Simulation summary

Calculations on MnAg2BaS4 [I222] with SevenNet-0 (machine-learned potential) (remark: doubtful: it relaxed to a cell whose proportions differ from the given one's by over 8%; without LO-TO splitting) yield a highest Γ-point phonon frequency of 338 cm⁻¹.
With DFT (PBEsol), we obtain for ZrKTe2 [R3m] (remark: without LO-TO splitting) a highest Γ-point phonon frequency of 226 cm⁻¹.
Calculations on CoPbBaGe2 [I4mm] with SevenNet-l3i5 (machine-learned potential) (remark: without LO-TO splitting) yield a highest Γ-point phonon frequency of 183 cm⁻¹.
With DFT (PBEsol), we obtain for CoNi3Al4 [P4/mmm] (remark: without LO-TO splitting) a highest Γ-point phonon frequency of 385 cm⁻¹.
Calculations on HfCrCN [R3m] with PET-OMat-S (machine-learned potential) (remark: not the ground state; without LO-TO splitting) yield a highest Γ-point phonon frequency of 658 cm⁻¹.
Calculations on AlSc2YC [P4/mmm] with DFT (PBEsol) (remark: without LO-TO splitting) yield a highest Γ-point phonon frequency of 450 cm⁻¹.
With MACE-MPA-0 (machine-learned potential), we obtain for Ir3La4Ge [Pmm2] (remark: without LO-TO splitting) a highest Γ-point phonon frequency of 172 cm⁻¹.
Calculations on Be3CdS3Se [Pmm2] with PET-OMAD-S (machine-learned potential) (remark: without LO-TO splitting) yield a highest Γ-point phonon frequency of 610 cm⁻¹.